compound; space group; system; functional; remark; result
NbV2Ga2; -; (001) film, about 10 Å thick ({110} on the underlying tetragonal axes), with W for the outermost V; HSE06; doubtful: the cells may be in different spin or electronic states, so their differences needn't come from the stated change; density of states within about 0.2 eV of the Fermi level 0.683 states/eV per atom
Zr2AuC; Cmcm; (100) surface, 6.5 Å film; AM05; -; density of states within about 0.2 eV of the Fermi level 0.616 states/eV per atom
cubic intermetallic Ca2AgIn; Fm-3m; -; LDA; -; "density of states within about 0.2 eV of the Fermi level 0.652 states/eV per atom; mean Fermi velocity 6.468 10⁵ m/s"
SrPdRuGe2; I-4m2; (100) surface, 4.2 Å film; r2SCAN+SOC; doubtful; density of states within about 0.2 eV of the Fermi level 0.547 states/eV per atom
BaIr2As2; I4/mmm; (100) surface, 6.1 Å film; LDA; -; density of states within about 0.2 eV of the Fermi level 0.544 states/eV per atom
hexagonal intermetallic Zr2Ga; P6_3/mmc; (11-20) slab, 9.6 Å film; r2SCAN; -; density of states within about 0.2 eV of the Fermi level 1.022 states/eV per atom
hexagonal AuTi4AsN2; P-6m2; (11-20) slab, 6.1 Å film; r2SCAN; -; density of states within about 0.2 eV of the Fermi level 0.552 states/eV per atom
tetragonal intermetallic MgTi; P4/nmm; (101) slab, 10.9 Å film; r2SCAN+rVV10; -; density of states within about 0.2 eV of the Fermi level 0.676 states/eV per atom
In2Sn5; Immm; (100) surface, 8.5 Å film; PBEsol; doubtful; density of states within about 0.2 eV of the Fermi level 0.484 states/eV per atom
Ca3Mg4Y2; -; (0001) film, about 10 Å thick (on the ordered crystal's own axes), with Sr for the outermost Ca; LDA (VWN); -; density of states within about 0.2 eV of the Fermi level 1.058 states/eV per atom
orthorhombic intermetallic AuAg; Pmma; (001) slab, 10.0 Å film; HSE06; -; density of states within about 0.2 eV of the Fermi level 0.242 states/eV per atom
hexagonal intermetallic TiTaAl; P6_3/mmc; (10-10) slab, 3.9 Å film; r2SCAN+rVV10; -; density of states within about 0.2 eV of the Fermi level 1.036 states/eV per atom
La3Ag2Al4; C2/m; -; MS0; -; density of states within about 0.2 eV of the Fermi level 0.624 states/eV per atom
Ru5Ni3; P-6m2; -; PBEsol; -; "density of states within about 0.2 eV of the Fermi level 1.174 states/eV per atom; shear modulus (Hill average) 125.1 GPa; Young's modulus (Hill average) 328.6 GPa; elastic constant C11 485.5 GPa; elastic constant C12 223.2 GPa; elastic constant C13 178.2 GPa"
HfTaSnSe6; Cm; sheet, 2 layers; rVV10; -; density of states within about 0.2 eV of the Fermi level 0.291 states/eV per atom
trigonal intermetallic NiAuIn2; P-3m1; (10-10) slab, 7.2 Å film; BEEF-vdW; doubtful; density of states within about 0.2 eV of the Fermi level 0.474 states/eV per atom